Relaxed structures from a DFT study of a free-standing 0.2 nm thick (11-20) film of Cu2Al3 (P-3m1); 1 atomic layer

They can include metastable forms, forms that only their symmetry keeps from distorting, and reference structures, such as a clean host or a free molecule. Many lattices were held, and may come from another functional.

A film (3 Al and 2 Cu atoms), relaxed in PBEsol:
5
Lattice="4.9895 0 0 0 7.0949 0 0 0 15" pbc="T T F"
Al 0 0 7.5
Al 1.826 2.384 7.5
Cu 4.337 2.429 7.5
Cu 0.652 4.666 7.5
Al 3.164 4.711 7.5

A film (3 Al and 2 Cu atoms), relaxed in r2SCAN:
5
Lattice="4.9895 0 0 0 7.0949 0 0 0 15" pbc="T T F"
Al 0 0 7.5
Al 1.818 2.399 7.5
Cu 4.335 2.42 7.5
Cu 0.655 4.675 7.5
Al 3.171 4.696 7.5
